DFT results

r2SCAN predicts that Mn2BaAsP (No. 107) (calculated at 600 K) has a 100 × F_cubic/F_harmonic at classical thermal displacements of 28, a percent 4-phonon contribution to τ⁻¹ of heat-carrying phonons of 21 and a wave-like tunneling share of κL in percent of 5.
r²SCAN+U predicts that MnP2O6 (No. 15) (calculated at 600 K) has an intragrain lattice thermal conductivity along a for a grain size of 100 nm of 1.4 W m⁻¹ K⁻¹, a single-grain lattice thermal conductivity κl (b axis, 100 nm grain) of 1.3 W m⁻¹ K⁻¹ and a lattice thermal conductivity κL of an individual 100 nm crystallite along the c axis of 4.1 W m⁻¹ K⁻¹.